Simulation summary

Formula & Symmetry & System & Method & Remark & Result \\
\hline
hydroxylated (-111) surface of monoclinic HfO$_2$ with 2.3 terminal and 2.3 bridging OH groups per nm² & - & Hf atom (in C9H23HfN3; bonded to 3 N, and to 2 O of the surface) of the adsorbed product of the step O-Hf(NEtMe)3* + O → O-Hf(NEtMe)2(NMeCHMe)* + OH (earlier: Hf(NEtMe)4 binds at O-H and loses NEtMe as HNEtMe), areal coverage of 0.76 per square nanometer & HSE06 ΔSCF on r2SCAN+rVV10 geometries & its lab check passed, but had no case like this; its calibration, in a metal, may not carry over; the product may have lower forms; less sure for a transition metal in a compound & Hf 4f7/2 binding energy (referenced to the vacuum level of the adsorbate-free surface, calibrated to one measured line) 20.21 eV \\
alpha-Al2O3 & R-3c & Ca on Al's site next to Zr on Al's site, charge +1, spin 1/2, about C1 symmetry, nucleus: Al with 6 O at 1.79 to 2.19 Å, 2.19 Å from the atom with the most spin & DD-PBE0 on HSE06 geometries & - & quadrupole coupling constant C$_Q$(²⁷Al) -6.89 MHz; spin density integrated over the atom's Voronoi cell -0.008 electrons \\
sublimation 1/2 Al2(C8H15N2)2(Et)4(s) → AlC12H25N2(g) (C8H15N2 has SMILES CCC(C)N=C1CCC[N-]1) & - & crystalline molecular solid, P21/c symmetry, primitive-cell Z = 2 & rev-vdW-DF2 & this method missed its lab check on differences between like compounds & ΔE$_{ZPE}$ (gas minus crystal) -7.0 kJ mol⁻¹ \\
elementary step SiH$_4$* → SiH$_3$* + H* on F-covered Rh(111) with 11.9 preadsorbed F atoms per nm² & - & in-plane cell area 1.01 nm² & RPBE//rev-vdW-DF2 & - & E$_{TS}$ relative to the gas-phase reactant 1.11 eV \\
OsAl & Pm-3m & Be migration by the vacancy mechanism, on Al's site, paired with a vacancy of Al & r2SCAN meta-GGA & not checked against measurements; an upper bound; activation energies built on it missed their lab check & 3D migration barrier 3.82 eV; E$_{saddle}$,max (solute hops) − E$_{min}$ (solute–vacancy pair) 3.14 eV \\
Si(100)-2×1 surface saturated with H–Si–Si–OH dimers, all oriented the same way within a row & - & surface O atom (bonded to H and Si, and to Ga of the adsorbate; donating an H bond to O; 0.1 Å below the adsorbate-free surface's top heavy atom) beside intact adsorbed GaCl3, areal coverage of 0.85 per square nanometer & r2SCAN on r2SCAN+rVV10 geometries & the surface is metastable, as it has a lower form & ground-state Bader charge of O -1.47 e; net Bader charge of the core-ionized oxygen atom, core-hole charge included -1.10 e \\
Si-doped InAlP$_2$ (P4̅m2), 6.25% Si_P, 1.4×10²¹ cm⁻³ & - & ordered alloy, neutral dopants in a periodic supercell, undoped r2SCAN lattice parameters, without SOC & r2SCAN meta-GGA & not checked against measurements & hole–dopant scattering potential (rms matrix element × cell volume) for states 0.78 Å⁻¹ apart and 0.21 eV from the band edge 180 eV Å³ \\
amorphous In-Ga-Zn-O (In:Ga:Zn = 2:1:3) & - & O atom (bonded to 4 Zn at 1.98 to 2.10 Å), defect-free, melt-quenched sample 4 & HSE06 on r2SCAN geometries & such values missed their lab check; a learned potential made the glass & ¹⁷O C_Q -3.37 MHz \\
InGaZnO4 (R3m) with Ge on 11.1% of the Zn sites (1.4×10²¹ cm⁻³) & - & crystal with Ga and Zn in separate layers, periodic array of neutral dopants, at the undoped r2SCAN lattice, site symmetry m, no spin-orbit coupling & HSE06 on r2SCAN geometries & not checked against measurements & E$_F$ − E$_C$ 1.978 eV \\
a-Al$_2$O$_3$/a-InGaZn$_4$O$_7$ stack & - & added N atom (bonded to 4 Zn at 1.88 to 1.93 Å; 2.1 Å into the amorphous InGaZn4O7 from the interface) at an O vacancy with added N (charge -1; 2.1 Å into the amorphous InGaZn4O7 from the interface) in a stack & HSE06 hybrid DFT & one small model of the interface & ground-state intrinsic atomic orbital charge q$_{IAO}$ of N -1.84 e \\
amorphous Ru$_{50}$Zr$_{50}$ with one Ru atom replaced by Re & - & site average & r2SCAN meta-GGA & this method missed its lab check; a learned potential made the glass; sites were chosen for an easy hop of the host's atom & Q − Q$_{self}$ for the vacancy hop, with Ru as the self-diffusing atom (barrier difference less binding) 0.26 eV \\
reaction Al(CH3CH(CH2)CH3)(acac)* → Al(CH3CH(CH2)CH3)* + acac* on Al/Cu-terminated η2-CuAl(001) (axes b < c < a) & - & acac: acetylacetonate & harmonic transition-state theory on r2SCAN+rVV10//rev-vdW-DF2 & the same calculation in rev-vdW-DF2 missed its lab check on barriers & log10 of the rate constant of the forward reaction in s⁻¹ at 200 °C -5.6; log10 of the rate constant of the forward reaction in s⁻¹ at 300 °C -2.0; log10 of the rate constant of the forward reaction in s⁻¹ at 400 °C 0.5; log10 of the reverse rate constant in s⁻¹ at 300 °C, per site at unit coverages 8.3 \\